compound, symmetry, system, functional, result
Zr₆TiBi₂, P6̄2m, "hafnium incorporated on the zirconium sublattice (14-fold site), 5.56% Hf substitution", GGA-PBEsol, electronic DOS in a window of about ±0.4 eV centered on the Fermi energy 0.817 states/eV per atom
Ta₃Nb₄C₃N₄, P3m1, "sulfur incorporated on the nitrogen sublattice (site 3 of 4), 25% S substitution", HSE, electronic DOS in a window of about ±0.4 eV centered on the Fermi energy 0.309 states/eV per atom
CaRh₂GaSi, P4/nmm, -, r2SCAN+SOC, electronic DOS in a window of about ±0.4 eV centered on the Fermi energy 0.360 states/eV per atom
Ti₆ZnBi, Pm3̄, "lead incorporated on the bismuth sublattice, on 1 of 4 sublattice sites", r²SCAN, electronic DOS in a window of about ±0.4 eV centered on the Fermi energy 1.306 states/eV per atom
MoSi2-type Au2Al, I4/mmm, "Co substituting for Al, 1 in 9", HSE, electronic DOS in a window of about ±0.4 eV centered on the Fermi energy 0.218 states/eV per atom; DOS spin polarization near EF -4.21 %; total magnetization of the cell 1.944 μB; maximum site-projected spin moment 2.008 μB
Rh₂PdZn₃, P4/mmm, "neutral hydrogen interstitial, 24-atom simulation cell", GAM, electronic DOS in a window of about ±0.4 eV centered on the Fermi energy 0.421 states/eV per atom
Zr₂TaSnSe₈, -, atomically thin sheet, MS-B86bl, electronic DOS in a window of about ±0.4 eV centered on the Fermi energy 0.229 states/eV per atom
LaIr₂, Fd3̄m, -, GGA-PBEsol, electronic DOS in a window of about ±0.4 eV centered on the Fermi energy 0.718 states/eV per atom